Calculated properties

PBEsol+D3(BJ) predicts that a neutral As vacancy (site 2 of 2) in Ga2PAs (Cm) (32-atom cell, from the pure elements) (remark: doubtful: it includes the strain energy of another functional's geometry) has a formation energy of 3.45 eV.

PET-OMat-S+D3(BJ) (machine-learned potential) gives the W_Mo^0 defect (next to 6 S) in Mo2W2S7Se (Pm, no. 6) (24-atom cell, from the pure elements) a formation energy of 0.19 eV.

PET-OMat-S (machine-learned potential) predicts that the Re_Hf^0 defect in Re2Hf (P63/mmc, no. 194) (36-atom cell, Re-rich) has a formation energy of 1.21 eV.

revPBE predicts that the V_Ge^0 defect (site 1 of 2) in ZrHfGe2O8 (I-4, no. 82) (24-atom cell, from the pure elements) (remark: doubtful: it includes the strain energy of another functional's geometry) has a formation energy of 10.20 eV.

r²SCAN gives a neutral P vacancy in CsSbP2O8 (P-3) (36-atom cell, from the pure elements) a formation energy of 12.01 eV.

GGA-PBEsol predicts that the O_i^0 defect in TaPb2ScO6 (Amm2, no. 38) (30-atom cell, from the pure elements) has a formation energy of 0.73 eV.

GGA-PBEsol predicts that the V_Te^0 defect (site 1 of 4) in Sb2Te3 (Immm, no. 71) (30-atom cell, Te-rich) (remark: doubtful) has a formation energy of 0.59 eV.

PET-MAD-S 1.6 (machine-learned potential) gives the Ga_In^0 defect in GaInBAs3 (P3m1, no. 156) (24-atom cell, from the pure elements) a formation energy of -0.57 eV.